First-principles data

bare Rh(111) surface, surface Rh atom (bonded to 9 Rh, and to O of the adsorbate; 0.1 Å above the adsorbate-free surface's top heavy atom) beside intact adsorbed HCOOH, surface coverage 1.01 nm⁻²; RPBE ΔSCF on r2SCAN+rVV10 geometries (remark: at best metastable, as a reacted form is lower); Rh 3d5/2 core-electron binding energy (CEBE) from EF on a scale anchored to one measured line: 307.04 eV; Rh 3d5/2 binding energy shift relative to the substrate peak: -0.18 eV